DFT results

Task: estimate the PBE+D3(BJ) result for ordered W0.5Mo0.5PCl (P3m1).
Answer: cell length a 3.123 angstrom and lattice parameter c 12.35 angstrom

Q: What does PBE+D3(BJ) give for a sheet of ZrSnS4 (P2/m) (1 ML)?
A: The heat of formation is -0.97 eV atom⁻¹.

Measurements on undoped WSe2 (layer-type, P63/mmc) find a band gap of 1.2 eV.
Q: What does HSE06 hybrid DFT give for a neutral tungsten-on-selenium antisite in 2H-WSe2 (P63/mmc) (periodic cell with 24 atoms)?
A: The calculated width of the largest electronic gap close to E_F is 0.647 eV and the calculated E_LUMO − E_HOMO is 0.000 eV.

Q: What does r2SCAN meta-GGA give for an arsenic-on-germanium substitution in ordered Si1.5Ge0.5C (P3m1) (on 1 of 4 sublattice sites) (remark: doubtful: it includes the strain energy of another functional's geometry)?
A: The substitutional energy is 1.18 eV.